Compound	Space group	Case	Functional	Remark	Result
α-tellurium(IV) oxide	P4_12_12	lithium-for-tellurium substitution, 6.25% Li doping	PBEsol+D3(BJ)	-	M_tot per cell 1 μB; largest on-site spin moment 0.135 μB
ilmenite-type nickel titanium trioxide	-	molybdenum-for-nickel substitution, substituted fraction x = 1/8	GGA-PBEsol	not the ground state; doubtful: the moment doesn't fit the electron count, so bands are partly filled on this k-mesh	M_tot per cell 14.82 μB; largest on-site spin moment 1.430 μB
Sn2Ca6O	Fm-3m	manganese-for-tin substitution, substituted fraction x = 1/8	optPBE-vdW	doubtful: the moment doesn't fit the electron count, so bands are partly filled on this k-mesh	M_tot per cell 4.002 μB; largest on-site spin moment 3.976 μB
Hg3Cd5Se2Te6	Pmm2	antimony-for-tellurium substitution (site 2 of 4), substituted fraction x = 1/12	LDA	doubtful	M_tot per cell 0.111 μB; largest on-site spin moment 0.033 μB
α-gallium sesquioxide	R-3c	copper-for-gallium substitution, substituted fraction x = 1/16	PBEsol+U	-	M_tot per cell 1.999 μB; largest on-site spin moment 0.920 μB
LN-type zinc metatitanate	-	chromium-for-titanium substitution, substituted fraction x = 1/8	GGA-PBEsol	-	M_tot per cell 2 μB; largest on-site spin moment 1.681 μB
α-sodium monouranate	-	nitrogen-for-oxygen substitution (5-fold site), 3.12% N doping	GGA-PBEsol	-	M_tot per cell 1 μB; largest on-site spin moment 0.287 μB
TiYNO2	I2_12_12_1	carbon-for-nitrogen substitution, substituted fraction x = 1/8	r²SCAN	-	M_tot per cell 1 μB; largest on-site spin moment 0.405 μB
NbK2FrO4	I-42m	neutral vacant francium site, calculated in a cell of 32 atoms	r2SCAN+rVV10	-	M_tot per cell 1 μB; largest on-site spin moment 0.087 μB
Al5PtCo2Ru2	P4mm	neutral vacant cobalt site (14-fold site), calculated in a cell of 40 atoms	BEEF-vdW	doubtful	M_tot per cell 0.900 μB; largest on-site spin moment 0.483 μB
SnMnNa2O4	P2/m	neutral vacant manganese site, calculated in a cell of 32 atoms	HSE	-	M_tot per cell 13 μB; largest on-site spin moment 4.541 μB
Mg4Zn4S5Se3	P3m1	neutral Zn vacancy (site 1 of 4), 48-atom cell	AM05	doubtful: the moment doesn't fit the electron count, so bands are partly filled on this k-mesh	M_tot per cell 1.556 μB; largest on-site spin moment 0.195 μB
BeLa3CrS7	P63	neutral La vacancy, 24-atom cell	GGA-PBEsol	not the ground state; doubtful: the moment doesn't fit the electron count, so bands are partly filled on this k-mesh	M_tot per cell 3.305 μB; largest on-site spin moment 2.206 μB
Mg2InCr3S8	R-3m	Cu substituting for Mg, 1 in 4	r²SCAN	not the ground state	M_tot per cell 17 μB; largest on-site spin moment 2.897 μB
fergusonite yttrium orthoniobate	C2/c	scandium-for-niobium substitution, substituted fraction x = 1/4	PBEsol+SOC	-	M_tot per cell 1.999 μB; largest on-site spin moment 0.525 μB; maximum absolute m_orb over all atomic sites 0.005 μB
GaInAg2O4	P-3m1	phosphorus-for-oxygen substitution (next to 1 Ag and 3 Ga), substituted fraction x = 1/16	Hartree-Fock	-	M_tot per cell 1 μB; largest on-site spin moment 0.410 μB
CoRh2Hf3	P4/mmm	iridium-for-rhodium substitution, 12.5% Ir doping	GGA-PBEsol	doubtful	M_tot per cell 1.886 μB
wurtzite ZnS	P63mc	Re substituting for Zn, 1 in 24	SOGGA	-	M_tot per cell 0.997 μB; largest on-site spin moment 0.532 μB
MgAgAs-type PtTiGe	-	tantalum-for-germanium substitution, substituted fraction x = 1/8	GGA-PBEsol	doubtful: the moment doesn't fit the electron count, so bands are partly filled on this k-mesh	M_tot per cell 0.863 μB; largest on-site spin moment 0.182 μB
ScAlO3 perovskite	Pnma	C substituting for O (site 1 of 2), 8.33% C	GGA-PBEsol	-	M_tot per cell 2 μB
Al6Ni4CoRh	Pmm2	neutral cobalt-on-aluminum antisite (next to 6 Al, 2 Co, 4 Ni and 2 Rh), calculated in a cell of 24 atoms	HSEsol	doubtful	M_tot per cell 7.014 μB
VCs2F6	Fm-3m	antimony-for-vanadium substitution, substituted fraction x = 1/4	GGA-PBEsol	-	M_tot per cell 4 μB; largest on-site spin moment 1.075 μB
SrHfO3	R-3c	neutral Sr-on-Hf antisite, 40-atom cell	r2SCAN+D3(BJ)	-	M_tot per cell 2 μB; largest on-site spin moment 0.246 μB
magnesium zirconium trioxide	R-3	aluminum-for-magnesium substitution, substituted fraction x = 1/8	HLE17	-	M_tot per cell 0.995 μB; largest on-site spin moment 0.321 μB
MoPO4	Cmcm	manganese-for-molybdenum substitution, substituted fraction x = 1/8	r²SCAN	not the ground state	M_tot per cell 25 μB; largest on-site spin moment 4.293 μB
hexagonal dilithium peroxide	-	tungsten-for-lithium substitution (site 2 of 2), substituted fraction x = 1/16	LDA	doubtful: the moment doesn't fit the electron count, so bands are partly filled on this k-mesh	M_tot per cell 0.795 μB; largest on-site spin moment 0.148 μB
AlInO3	R3	neutral vacant aluminum site (site 1 of 2), calculated in a cell of 40 atoms	GGA-PBEsol	-	M_tot per cell 3 μB; largest on-site spin moment 0.280 μB
MnCa3N4	Pmn2_1	sodium-for-calcium substitution (site 1 of 2), substituted fraction x = 1/12	HISS	-	M_tot per cell 3 μB; largest on-site spin moment 1.124 μB
Be3Sr3LiB3O9F4	R3m	sulfur-for-fluorine substitution (3-fold site), substituted fraction x = 1/8	DSH	-	M_tot per cell 1 μB
AgNCO	Cmcm	silicon-for-oxygen substitution, 12.5% Si doping	r2SCAN+rVV10	-	M_tot per cell 2 μB; largest on-site spin moment 0.167 μB
Sn2Hf2S5Se3	P3m1	neutral interstitial hafnium, calculated in a cell of 48 atoms	r2SCAN+D3(BJ)-ATM	doubtful	M_tot per cell 0.444 μB; largest on-site spin moment 0.039 μB
Cu2Rb2STe	Amm2	antimony-for-sulfur substitution, substituted fraction x = 1/6	GGA-PBEsol	-	M_tot per cell 1 μB; largest on-site spin moment 0.150 μB